First-principles data

We ran DFT-PBEsol on PdCuIn2 in P-3m1 and found that its average volume per atom is 19 Å³/atom.

We ran DFT-HSE06 on Nb2FePtSn2 in I-42d, tetragonal and found that its calculated band gap Eg is 1.1 eV.

We ran HSE06+D3(BJ) on OsHBr6 in C2/m, monoclinic (external pressure of 4 GPa) and found that its net spin moment is 0.0 Bohr magnetons per atom.

We ran DFT-r2SCAN on Sn6Si3Ge in R3m, rhombohedral (external pressure of 3 GPa) and found that its lowest zone-center optical phonon frequency (negative if imaginary) is 29.90 cm^-1.

When Sr2CuAl in R3m is calculated with DFT-r2SCAN (remark: without LO-TO splitting), the top zone-centre optical mode is 249 cm^-1.

We ran DFT-HSE06 on BeAu2SnS4 in I-4, tetragonal and found that its calculated minimum direct band gap is 0.944 eV.

We ran DFT-r2SCAN on Cs2SrMnI2Br4 in I4/mmm, tetragonal (remark: doubtful) and found that its electron effective mass is 1.68 m₀.

When beta-cristobalite silica in I-42d, tetragonal (biaxial ε∥ = +3%, (110) plane) is calculated with GW (G₀W₀@PBE), the calculated band gap Eg is 8.7 eV. Measurements on unstrained SiO2 (phase not stated) find a band gap of 9.0 eV (indirect).

We ran DFT-PBEsol on TlBiSTe in R3m, rhombohedral (remark: without LO-TO splitting) and found that its top zone-centre optical mode is 172 cm^-1.

When Ti2WIn in P4/mmm, tetragonal is calculated with HSE03+SOC, the θD^el is 355.3 K.

We ran PET-OMat-S (machine-learned potential) on YZrIr2Al in I-4m2, tetragonal (+2.4% [001] uniaxial strain, lateral dimensions fixed) and found that its lowest zone-center optical phonon frequency (negative if imaginary) is 80.46 cm^-1.

We ran evGW0@PBEsol on CaCdNH in P63mc and found that its calculated band gap Eg is 2.0 eV.